Calculated properties

Calculations on perite PbBiO2Cl (under biaxial strain of -1% in the (100) plane) with PBEsol yield a longest Cl bond length in the first coordination shell of 3.630 angstrom and an out-of-plane strain ε⊥ for the (100) orientation of 0.487 %. With PBE+D3(BJ), we obtain for PbSiCl6 [C2] (-2.4% uniaxial strain along [100]) a longest Cl bond length in the first coordination shell of 2.261 angstrom and a mean ε_trans of 0.824 %. Calculations on GeSiAs2Cl2 [C2] (under biaxial strain of +2.25% in the (001) plane) with PBE+D3(BJ) yield a longest Cl bond length in the first coordination shell of 2.093 angstrom and an out-of-plane strain ε⊥ for the (001) orientation of -2.130 %. With PBE+D3(BJ), we obtain for BiSeCl [Pnma] a longest Cl bond length in the first coordination shell of 2.945 angstrom. With PBE+D3(BJ), we obtain for NaSbBr2Cl2 [Pm] (under biaxial strain of +2% in the (100) plane) a longest Cl bond length in the first coordination shell of 2.950 angstrom and an out-of-plane strain ε⊥ for the (100) orientation of -1.950 %. With PBE+D3(BJ), we obtain for Mg2ZnCl6 [C2/m] (under biaxial strain of +2% in the (001) plane) a longest Cl bond length in the first coordination shell of 2.518 angstrom and an out-of-plane strain ε⊥ for the (001) orientation of -1.307 %. Calculations on alpha-MoCl3 (under biaxial strain of -2.4% in the (001) plane) with rVV10 yield a longest Cl bond length in the first coordination shell of 2.523 angstrom and an out-of-plane strain ε⊥ for the (001) orientation of 1.527 %. Calculations on Li3AgCl3Br [I4mm] (-1% uniaxial strain along [110]) with PBE (remark: doubtful) yield a longest Cl bond length in the first coordination shell of 2.942 angstrom. Calculations on NbCl4 [C2/m] (pressurized to 2 GPa) with PBE+D3(BJ) yield a longest Cl bond length in the first coordination shell of 2.516 angstrom and a volume strain εV of -8.680 %. Calculations on CuGaAsCl [Cc] (-1.5% [010] uniaxial strain) with PBE yield a longest Cl bond length in the first coordination shell of 2.645 angstrom and a mean ε_trans of 0.586 %. With PBE+D3(BJ), we obtain for AlCl3 [C2/m] (under biaxial strain of +0.75% in the (001) plane) a longest Cl bond length in the first coordination shell of 2.339 angstrom and an out-of-plane strain ε⊥ for the (001) orientation of -0.206 %. With rVV10, we obtain for CdNiCl4 [C2/m] (-1.2% [010] uniaxial strain) a longest Cl bond length in the first coordination shell of 2.667 angstrom and a mean ε_trans of 0.344 %. Calculations on orthorhombic PbCl2 (+0.8% [100] uniaxial strain) with PBEsol yield a longest Cl bond length in the first coordination shell of 3.080 angstrom and a mean ε_trans of -0.229 %.